DFT results

Compound & Space group & System & Theory & Remark & Surface energy [J/m2] \\
\hline
Sr2Nb2O7 & C2/m & (110) surface, 5.6 Å film & DFT (r2SCAN) & - & 0.65 \\
BaCd (110) & Pm$\bar{3}$m, no. 221 & 14.7 Å thick & PET-MAD-S 1.6 (machine-learned potential) & - & 0.44 \\
Cu$_4$GaPt (10$\bar{1}$0) & P$\bar{3}$m1, no. 164 & 14.4 Å thick & DFT (PBEsol) & - & 1.12 \\
Mo$_3$Nb$_2$Ti (110) & P4/mmm, no. 123 & 9.0 Å thick & DFT (PBEsol) & - & 2.63 \\
Ag$_3$CaGa$_3$ (010) & P2$_1$/m, no. 11 & 10.9 Å thick & DFT (PBEsol) & doubtful: the cells may differ in a second way, such as a distortion that only some of them made, so their differences needn't come from the stated change & 0.87 \\
Ca$_3$STe$_2$ (10$\bar{1}$0) & P6$_3$/mmc, no. 194 & 3.7 Å thick & optPBE-vdW & doubtful: it includes the strain energy of another functional's geometry & 0.75 \\
CGa$_2$La$_2$Ru$_2$ (100) & C2/m, no. 12 & 12.9 Å thick & r2SCAN+SOC & doubtful: it includes the strain energy of another functional's geometry & 1.73 \\
CF$_2$N$_2$Sr$_2$ (11$\bar{2}$0) & P$\bar{3}$m1, no. 164 & 4.0 Å thick & DFT (r2SCAN) & - & 0.54 \\
CsCl-type CuGd (110) & - & 7.3 Å thick & hybrid DFT (HSE06) & doubtful: it includes the strain energy of another functional's geometry & 1.02 \\
Ga$_2$NP (010) & Cm, no. 8 & 5.3 Å thick & DFT (r2SCAN) & - & 0.87 \\
SnV (10$\bar{1}$0) & P6/mmm, no. 191 & 12.5 Å thick & DFT-LDA & - & 1.71 \\
TaW2B4 & Immm & (100) surface, 7.7 Å film & hybrid DFT (HSE06) & doubtful: it includes the strain energy of another functional's geometry & 3.38 \\
Al$_3$Pd (100) & Pnma, no. 62 & 10.1 Å thick & PET-OMAD-S (machine-learned potential) & doubtful: the cells may differ in a second way, such as a distortion that only some of them made, so their differences needn't come from the stated change & 1.44 \\
BiBrSr$_4$Te$_2$ (100) & I4/mmm, no. 139 & 16.4 Å thick & r2SCAN+D3(BJ)-ATM & - & 0.43 \\
Ca$_4$InPd (001) & C2/c, no. 15 & 8.4 Å thick & hybrid DFT (HSE06) & doubtful: it includes the strain energy of another functional's geometry & 0.65 \\
Sc2BiSe & R-3m & (10-10) surface, 3.4 Å film & DFT (PBEsol) & - & 1.03 \\